Crystal & Space group & System & Method & Remark & Result \\
\hline
In$_5$PAs$_4$ & I$\bar{4}$, tetragonal & - & PBEsol & doubtful & VRH shear modulus G 24.44 GPa; Hill Young's modulus E$_H$ 64.26 GPa; elastic modulus C$_{11}$ 85.07 GPa; elastic modulus C$_{12}$ 41.32 GPa; elastic modulus C$_{13}$ 46.85 GPa; elastic modulus C$_{33}$ 79.72 GPa \\
MgAu2SiS4 & - & sheet & HSE06@PBE & - & calculated band gap 2.82 eV \\
Ca$_3$ZnO$_4$ & Pm$\bar{3}$m, cubic & - & PBE & - & lowest optical phonon frequency at Γ (imaginary shown as negative) -168.2 1/cm; birefringence (n$_e$ − n$_o$) 0.000 \\
WZrSe$_4$ & P$\bar{6}$m2, hexagonal & fixed WMoSe$_4$ cell & PBE+D3(BJ) & - & DOS near E$_F$ (about ±0.2 eV) 0.358 states/eV per atom \\
W$_4$S$_3$Se$_5$ & P3m1, trigonal & P3m1 atomic arrangement with 25% mixed pairs & PET-OMAD-S+D3(BJ) (machine-learned potential) & - & average volume per atom 17.9 Å3/atom \\
AlB3N2P2 & Cm & - & r2SCAN & - & ΔE$_f$ -0.53 eV atom⁻¹ \\
Ni$_3$SSe$_2$ & Cmcm, orthorhombic & - & PBE & - & DOS near E$_F$ (about ±0.4 eV) 1.047 states/eV per atom \\
LaYGa$_2$O$_6$ & I$\bar{4}$2m, tetragonal & - & PBEsol & - & CBM effective mass 0.78 m0 \\
SrCrMnO$_4$ & Pmmn, orthorhombic & - & PBE+U & - & lattice parameter along the a axis 6.169 angstrom; length of lattice vector b 11.79 angstrom; unit-cell parameter c 5.143 angstrom \\
BaSrTi$_2$O$_6$ (BST50) & Cm, monoclinic & - & rigid-ion Morse (force field) & doubtful & average volume per atom 12.4 Å3/atom \\
LiNb$_2$O$_5$ & Pmmn, orthorhombic & - & r²SCAN+rVV10 & doubtful: it includes the strain energy of another functional's geometry & ΔE$_f$ -2.71 eV atom⁻¹ \\
LiSbHf$_2$O$_6$ & I$\bar{4}$2m, tetragonal & at a pressure of 8 GPa & HSE06@PBE & - & calculated band gap 2.71 eV \\